Calculated properties

wadsleyite-type zinc silicate, substitutional Cu on the Si site ($\mathrm{Cu_{Si}}$), substituted fraction x = 1/4 / HSE06 hybrid DFT (remark: doubtful: it includes the strain energy of another functional's geometry) / substitution energy: 10.18 eV
GaAl$_5$ in P$\bar{3}$m1, No. 164, substitutional Pb on the Ga site ($\mathrm{Pb_{Ga}}$), substituted fraction x = 1/4 / r2SCAN meta-GGA / substitution energy: 1.48 eV
sodium tetraselenide in I$\bar{4}$2d, No. 122, substitutional Mg on the Na site ($\mathrm{Mg_{Na}}$) (site 1 of 2), substituted fraction x = 1/16 / DFT (PBEsol) (remark: doubtful) / substitution energy: -0.03 eV
ZrNiSi in Imm2, No. 44, substitutional Nb on the Zr site ($\mathrm{Nb_{Zr}}$) (site 1 of 2), substituted fraction x = 1/8 / r²SCAN+rVV10 (remark: doubtful: it includes the strain energy of another functional's geometry) / substitution energy: 0.67 eV
YbHg in Pm$\bar{3}$m, No. 221, substitutional Lu on the Yb site ($\mathrm{Lu_{Yb}}$), substituted fraction x = 1/16 / HSE06 hybrid DFT (remark: doubtful: it includes the strain energy of another functional's geometry) / substitution energy: -0.07 eV
AgH$_4$WNS$_4$ in I$\bar{4}$, No. 82, substitutional Si on the N site ($\mathrm{Si_{N}}$), substituted fraction x = 1/4 / rev-vdW-DF2 / substitution energy: 3.45 eV
MgCd$_2$SeTe$_2$ in Imm2, No. 44, substitutional Ga on the Cd site ($\mathrm{Ga_{Cd}}$) (next to 2 Se and 2 Te), substituted fraction x = 1/10 / PET-OMAD-S (machine-learned potential) / substitution energy: 0.50 eV
α-silver gallium oxide in R$\bar{3}$m, No. 166, substitutional Al on the Ag site ($\mathrm{Al_{Ag}}$), substituted fraction x = 1/7 / DFT-LDA (remark: doubtful: it includes the strain energy of another functional's geometry) / substitution energy: -1.19 eV
Bi2S3O12 in C2/c, Zn substituting for Bi, 1 in 4 / r2SCAN meta-GGA / substitution energy: 2.21 eV
Sc$_4$PtZn$_2$Ga in R$\bar{3}$m, No. 166, substitutional Lu on the Sc site ($\mathrm{Lu_{Sc}}$) (8-fold site), substituted fraction x = 1/16 / PET-OMat-S (machine-learned potential) / substitution energy: 0.14 eV
Mn$_5$NiS$_8$ in I$\bar{4}$m2, No. 119, substitutional Ti on the Mn site ($\mathrm{Ti_{Mn}}$) (6-fold site), substituted fraction x = 1/10 / r2SCAN meta-GGA (remark: doubtful: it includes the strain energy of another functional's geometry) / substitution energy: -1.96 eV
orthorhombic AgCNS in Pnnm, No. 58, substitutional Bi on the S site ($\mathrm{Bi_{S}}$), substituted fraction x = 1/8 / DFT (PBEsol) / substitution energy: 1.95 eV
delafossite silver aluminum oxide in R$\bar{3}$m, No. 166, substitutional Au on the Ag site ($\mathrm{Au_{Ag}}$), substituted fraction x = 1/7 / HSE06 hybrid DFT (remark: doubtful: it includes the strain energy of another functional's geometry) / substitution energy: 0.15 eV
2H-BaNiO3 in P63/mmc, Al substituting for Ni, 1 in 6 / OFR2 (remark: doubtful: it includes the strain energy of another functional's geometry) / substitution energy: -3.65 eV
HfZr4C5 in C2/m, Ti substituting for Zr (site 1 of 2), 1 in 12 / MACE-MPA-0 (machine-learned potential) / substitution energy: 0.51 eV
double perovskite Sr2AlTaO6 in Fm-3m, Mn substituting for Ta, 1 in 4 / DFT (PBEsol) / substitution energy: 6.22 eV
KTO in C2/m, No. 12, substitutional Ge on the Ta site ($\mathrm{Ge_{Ta}}$), substituted fraction x = 1/6 / HSE06 hybrid DFT / substitution energy: 7.00 eV
Sr$_5$Tl$_3$ in Fmmm, No. 69, substitutional Ga on the Tl site ($\mathrm{Ga_{Tl}}$) (10-fold site), substituted fraction x = 1/12 / r2SCAN meta-GGA / substitution energy: 0.45 eV
Ti$_2$ZnN MAX phase, substitutional Pb on the Ti site ($\mathrm{Pb_{Ti}}$), substituted fraction x = 1/16 / optPBE-vdW / substitution energy: 3.35 eV
Tl$_5$F$_3$Br$_2$ in C2/m, No. 12, substitutional O on the F site ($\mathrm{O_{F}}$) (4-fold site), substituted fraction x = 1/9 / DFT (PBEsol) / substitution energy: 2.92 eV
PbTi3O7 in P21/m, Zr substituting for Ti (site 3 of 3), 1 in 12 / r2SCAN meta-GGA / substitution energy: -0.71 eV
MoNi2Si3 in R3m, As substituting for Si (site 2 of 3), 1 in 12 / r2SCAN meta-GGA / substitution energy: 0.74 eV
6R-tantalum(IV) sulfide, substitutional Pb on the Ta site ($\mathrm{Pb_{Ta}}$) (site 2 of 2), substituted fraction x = 1/8 / rVV10 / substitution energy: 4.58 eV
beta-molybdenum disilicide in P6$_2$22, No. 180, substitutional Ir on the Si site ($\mathrm{Ir_{Si}}$), substituted fraction x = 1/18 / HSE06 hybrid DFT (remark: doubtful: it includes the strain energy of another functional's geometry) / substitution energy: 1.71 eV
L10 NiPt in P4/mmm, Ge substituting for Pt, 1 in 16 / DFT (PBEsol) / substitution energy: -0.75 eV
VO$_3$ in C2/m, No. 12, substitutional N on the O site ($\mathrm{N_{O}}$) (site 4 of 6), substituted fraction x = 1/24 / r²SCAN+D3(BJ) (remark: doubtful: it includes the strain energy of another functional's geometry) / substitution energy: 4.77 eV
WMoRu$_5$Co in Amm2, No. 38, substitutional Ga on the Co site ($\mathrm{Ga_{Co}}$), substituted fraction x = 1/4 / PET-OMat-S (machine-learned potential) / substitution energy: -0.21 eV
ordered Hf$_2$Se$_{0.5}$S$_{0.5}$ in P$\bar{6}$m2, No. 187, substitutional P on the S site ($\mathrm{P_{S}}$), substituted fraction x = 1/4 / MS-PBEl (remark: doubtful: it includes the strain energy of another functional's geometry) / substitution energy: 0.37 eV
ordered Mg$_{0.125}$Cd$_{0.875}$O in P3m1, No. 156, substitutional Au on the Cd site ($\mathrm{Au_{Cd}}$) (site 2 of 3), substituted fraction x = 1/21 / r2SCAN meta-GGA / substitution energy: 3.41 eV
CaCu$_2$Al$_2$ in I4/mmm, No. 139, substitutional Ge on the Al site ($\mathrm{Ge_{Al}}$), substituted fraction x = 1/10 / HSE06 hybrid DFT / substitution energy: -0.10 eV
ordered Mg$_{2.5}$Zn$_{0.5}$Ga in P6$_3$/mmc, No. 194, substitutional Li on the Zn site ($\mathrm{Li_{Zn}}$), substituted fraction x = 1/6 / WC (remark: doubtful: it includes the strain energy of another functional's geometry) / substitution energy: -0.05 eV
beta1-Cu$_3$Al, substitutional Mo on the Al site ($\mathrm{Mo_{Al}}$), substituted fraction x = 1/8 / r2SCAN meta-GGA / substitution energy: 2.87 eV